ordered W0.25Mo0.75S2 in P-6m2
functional: GFN1-xTB (tight binding)
remark: doubtful: it relaxed to a cell whose proportions differ from the given one's by over 8%
B0: 56 GPa

ordered AlSb0.25P0.75 in P-43m
functional: PET-OMAD-S (machine-learned potential)
B0: 72 GPa

iron (Fe) in Im-3m, initial structure: Fmmm
functional: DFT-LDA
B0: 254 GPa
experimental value: bulk modulus 170 GPa (293 K)

O5 S5 Ta4 in P-1
functional: SevenNet-0 (machine-learned potential)
B0: 40 GPa